short-circuited Mo(110)/Hf0.5Zr0.5O2(001)/Mo(110) capacitor with a polar Pca2_1 film, t = 8 cation layers, ordered alloy, bcc Mo strained to film, monodomain, abrupt interfaces, P = 0 for cubic fluorite, +1/2 F per outermost cation at top interface, P down (away from top) by RPBE on r²SCAN+rVV10 geometries (remark: not checked against measurements) → ΔΦBn (top interface, vs. stoichiometric interface) -0.22 eV
a shorted capacitor of wurtzite Al0.67Sc0.33N (0001) between Pt(111) electrodes, 8 cation planes thick, ordered alloy with zigzag chains of the rarer cation, fcc Pt strained to fit the film, abrupt single-domain model, with Si in place of all the outermost cations at its top interface, polarized away from the top interface by PBEsol on r²SCAN+rVV10 geometries (remark: not checked against measurements) → ΔΦBn (top interface, vs. stoichiometric interface) -0.12 eV